SCAN run on TiNbCu4Al2 (P4/mmm), SL with (m, n) = (1, 1) finished: density of states within about 0.4 eV of the Fermi level = 0.465 states/eV per atom, spin polarisation near the Fermi level = 9.06 %, largest spin moment on one atom = 0.671 μB
r2SCAN run on HgCu2SbSe2S2 (Fmm2), SL with (m, n) = (1, 1) (remark: doubtful: the average over energy may be far from the value at the Fermi level itself, and can even change the other way) finished: density of states within about 0.4 eV of the Fermi level = 0.317 states/eV per atom
vdW-DF-C09 run on Cu3Ru3Ir2 (P-6m2), 1 + 1 superlattice finished: density of states within about 0.4 eV of the Fermi level = 1.218 states/eV per atom
PBEsol run on PdPbS (Pca2_1) finished: density of states within about 0.4 eV of the Fermi level = 0.287 states/eV per atom
PBEsol+SOC run on Co3Ga (I4/mmm) finished: density of states within about 0.4 eV of the Fermi level = 1.340 states/eV per atom, largest spin moment on one atom = 1.499 μB, largest orbital moment on one atom, in size = 0.070 μB
r2SCAN run on CuRuAl2 (P4/mmm), SL with (m, n) = (2, 2) finished: density of states within about 0.4 eV of the Fermi level = 0.362 states/eV per atom
PBEsol run on A15 Mo3Ge (Pm-3n) finished: density of states within about 0.4 eV of the Fermi level = 0.503 states/eV per atom
LDA run on BaSrMgZnSi2 (Pm), SL with (m, n) = (2, 2) (remark: doubtful: the k-mesh, or the interpolation on it, may be too coarse) finished: density of states within about 0.4 eV of the Fermi level = 0.238 states/eV per atom
PBEsol run on ScTi2Co (P2_1/m) finished: density of states within about 0.4 eV of the Fermi level = 1.251 states/eV per atom
BLYP run on Nb2Pd3Pt3 (Pmmm), SL with (m, n) = (1, 1) finished: density of states within about 0.4 eV of the Fermi level = 0.538 states/eV per atom
r2SCAN run on TaNbPd2 (Pccm), SL with (m, n) = (2, 2) finished: density of states within about 0.4 eV of the Fermi level = 0.680 states/eV per atom
LDA run on AgAuAl2 (P-1), SL with (m, n) = (2, 2) finished: density of states within about 0.4 eV of the Fermi level = 0.223 states/eV per atom